Simulation summary

We ran DFT (r2SCAN) on PbSi$_{3}$Sn$_{6}$ (No. 8) (-4.5% strain along [100], no Poisson relaxation) and found that its average distance from each atom to its closest neighbor is 2.553 Å, its minimum first-shell coordination distance d$_{min}$ of Pb is 2.669 Å and its longest Pb bond length in the first coordination shell is 2.869 Å. When BeZn$_{2}$ (No. 38) (+1% biaxial strain parallel to (100), zero out-of-plane strain) is calculated with DFT-PBE, the average distance from each atom to its closest neighbor is 2.532 Å, the minimum first-shell coordination distance d$_{min}$ of Zn is 2.499 Å and the longest Zn bond length in the first coordination shell is 2.927 Å. When W (Im-3m) (-1.5% biaxial strain in the (110) plane, other dimensions held) is calculated with DFT-PBEsol, the average distance from each atom to its closest neighbor is 2.692 Å, the minimum first-shell coordination distance d$_{min}$ of W is 2.692 Å and the longest W bond length in the first coordination shell is 2.719 Å. When BiCd$_{2}$ (No. 194) (at the lattice parameters of In$_{2}$Bi) is calculated with DFT-PBEsol, the average distance from each atom to its closest neighbor is 3.181 Å and the mean distance between the Cd site and its first-shell neighbors is 3.444 Å. We ran DFT-PBEsol on Ti2TaWAl8 (Imm2) (+1.5% uniaxial strain along [100], other dimensions held) and found that its average distance from each atom to its closest neighbor is 2.688 Å, its minimum first-shell coordination distance d$_{min}$ of Ta is 2.712 Å and its longest Ta bond length in the first coordination shell is 3.108 Å. We ran DFT-PBE on SnSiC2 (P63mc) (+3% shear strain between [1-100] and [0001]) and found that its average distance from each atom to its closest neighbor is 1.964 Å, its minimum first-shell coordination distance d$_{min}$ of C is 1.872 Å and its longest C bond length in the first coordination shell is 2.213 Å. When As$_{2}$Ge$_{2}$Te$_{5}$ (No. 164) (+2% biaxial strain parallel to (0001), zero out-of-plane strain) is calculated with rev-vdW-DF2, the average distance from each atom to its closest neighbor is 2.947 Å, the minimum first-shell coordination distance d$_{min}$ of Ge is 2.992 Å and the longest Ge bond length in the first coordination shell is 3.018 Å. When CdZn4S5 (R3m) (+2.4% biaxial strain in the (10-10) plane, other dimensions held) is calculated with DFT-PBEsol, the average distance from each atom to its closest neighbor is 2.376 Å, the minimum first-shell coordination distance d$_{min}$ of Zn is 2.355 Å and the longest Zn bond length in the first coordination shell is 2.385 Å. When Mo$_{4}$S$_{3}$Se$_{5}$ (No. 8) (+1% strain along [010], no Poisson relaxation) is calculated with r2SCAN+D3(BJ), the average distance from each atom to its closest neighbor is 2.453 Å, the minimum first-shell coordination distance d$_{min}$ of Mo is 2.398 Å and the longest Mo bond length in the first coordination shell is 2.535 Å. We ran DFT-PBEsol on TiSe (P63/mmc) (on the lattice of TiS) and found that its average distance from each atom to its closest neighbor is 2.450 Å and its mean Se-site bond distance (CN = 6) is 2.450 Å. We ran DFT-PBEsol on C$_{5}$MoTi$_{2}$Zr$_{2}$ (No. 160) (+3% biaxial strain parallel to (0001), zero out-of-plane strain) and found that its average distance from each atom to its closest neighbor is 2.249 Å, its minimum first-shell coordination distance d$_{min}$ of Ti is 2.230 Å and its longest Ti bond length in the first coordination shell is 2.248 Å. When Cs$_{3}$Sr (No. 221) (at the lattice parameters of Rb$_{3}$Sr) is calculated with DFT (r2SCAN), the average distance from each atom to its closest neighbor is 4.888 Å and the mean Cs-site bond distance (CN = 12) is 4.888 Å.